Computed values

Calculations on the Zn_Al-Zr_Al associate in wurtzite aluminum nitride (charge +1, spin 1/2, about Cs symmetry, nucleus: N with 4 Al at 1.89 Å, 2.92 Å from the atom with the most spin, mean of 2 alike) with PBEsol on HSE06 geometries yield an isotropic part of the nitrogen-14 hyperfine tensor of 1.69 MHz, an axial part b of the ¹⁴N hyperfine interaction (A∥ = a_iso + 2b) of 2.60 MHz, a quadrupolar coupling constant C_Q for nitrogen-14 of 0.31 MHz and a spin density integrated over the atom's Voronoi cell of 0.049 electrons. With HSE, we obtain for the Al_Si-Al_Si associate in sinoite (disilicon dinitride oxide) (charge 0, spin 1, about C1 symmetry, nucleus: N with 2 Si at 1.76 to 1.77 Å and 1 Al at 1.89 Å, 2.91 Å from the atom with the most spin) an isotropic part of the nitrogen-14 hyperfine tensor of 11.3 MHz, an axial part b of the ¹⁴N hyperfine interaction (A∥ = a_iso + 2b) of 17.5 MHz, a quadrupolar coupling constant C_Q for nitrogen-14 of 4.39 MHz, an electric field gradient asymmetry parameter of 0.35, a spin density integrated over the atom's Voronoi cell of 0.736 electrons and an atomic s spin population ρ_s (PAW sphere) of 0.017 electrons. Calculations on Be on B's site next to Si on B's site in h-BN (P63/mmc) (at the measured lattice, charge -1, spin 1/2, about C1 symmetry, nucleus: N with 1 B at 1.40 Å, 1 Be at 1.57 Å and 1 Si at 1.66 Å, 1.66 Å from the atom with the most spin) with r2SCAN on HSE06 geometries (remark: this charge is never the stable one; in a test radical the isotropic part was over 25% off the all-electron value) yield an isotropic part of the nitrogen-14 hyperfine tensor of 14.7 MHz and an axial part b of the ¹⁴N hyperfine interaction (A∥ = a_iso + 2b) of 5.56 MHz. With HSE, we obtain for the Al_Ga-Li_Ga associate in wurtzite gallium nitride (charge 0, spin 1, about C1 symmetry, nucleus: N with 3 Ga at 1.89 to 1.91 Å and 1 Li at 1.92 Å, 3.4 Å from the atom with the most spin) an isotropic part of the nitrogen-14 hyperfine tensor of 2.69 MHz, an axial part b of the ¹⁴N hyperfine interaction (A∥ = a_iso + 2b) of 1.41 MHz, a quadrupolar coupling constant C_Q for nitrogen-14 of -1.71 MHz, an electric field gradient asymmetry parameter of 0.09, a spin density integrated over the atom's Voronoi cell of 0.062 electrons and an atomic s spin population ρ_s (PAW sphere) of 0.003 electrons. With r2SCAN on HSE06 geometries, we obtain for the Ge_C-N_C associate in diamond (carbon) (charge 0, spin 1/2, about Cs symmetry, nucleus: N with 2 C at 1.43 Å and 1 Ge at 1.73 Å, part of the defect, 2.02 Å from the atom with the most spin) (remark: in a test radical the isotropic part was over 25% off the all-electron value) an isotropic part of the nitrogen-14 hyperfine tensor of 109 MHz and an axial part b of the ¹⁴N hyperfine interaction (A∥ = a_iso + 2b) of 9.71 MHz. Calculations on the Mg_Si-P_Si associate in β-silicon nitride (charge +1, spin 1, about C1 symmetry, nucleus: N with 2 Si at 1.72 to 1.74 Å and 1 Mg at 1.98 Å, 3.17 Å from the atom with the most spin) with HSE yield an isotropic part of the nitrogen-14 hyperfine tensor of 10.2 MHz, an axial part b of the ¹⁴N hyperfine interaction (A∥ = a_iso + 2b) of 16.8 MHz, a quadrupolar coupling constant C_Q for nitrogen-14 of 4.78 MHz, an electric field gradient asymmetry parameter of 0.64, a spin density integrated over the atom's Voronoi cell of 0.709 electrons and an atomic s spin population ρ_s (PAW sphere) of 0.016 electrons. Calculations on N on O's site next to interstitial H in α-quartz GeO2 (P3121) (charge +1, spin 1/2, about C1 symmetry, nucleus: N with 1 H at 1.04 Å and 2 Ge at 1.91 to 1.92 Å, part of the defect and with the most spin) with r2SCAN on HSE06 geometries (remark: in a test radical the isotropic part was over 25% off the all-electron value) yield an isotropic part of the nitrogen-14 hyperfine tensor of 65.3 MHz and an axial part b of the ¹⁴N hyperfine interaction (A∥ = a_iso + 2b) of 42.8 MHz. With r2SCAN on HSE06 geometries, we obtain for the N_O-V_Mg associate in MgO (magnesium oxide) (Fm-3m) (charge 0, spin 1/2, about Cs symmetry, nucleus: N with 1 O at 1.42 Å and 3 Mg at 2.10 to 2.21 Å, part of the defect and with the most spin) (remark: this charge is never the stable one; in a test radical the isotropic part was over 25% off the all-electron value) an isotropic part of the nitrogen-14 hyperfine tensor of 54.9 MHz and an axial part b of the ¹⁴N hyperfine interaction (A∥ = a_iso + 2b) of 35.7 MHz. With DD-PBE0 on HSE06 geometries, we obtain for the Hf_Si-N_O associate in α-quartz silica (P3221) (charge +2, spin 1/2, about C1 symmetry, nucleus: N with 1 O at 1.32 Å, 1 Si at 1.80 Å and 1 Hf at 2.15 Å, part of the defect and with the most spin) an isotropic part of the nitrogen-14 hyperfine tensor of 37.3 MHz, an axial part b of the ¹⁴N hyperfine interaction (A∥ = a_iso + 2b) of 33.4 MHz, a quadrupolar coupling constant C_Q for nitrogen-14 of -5.64 MHz and a spin density integrated over the atom's Voronoi cell of 0.645 electrons.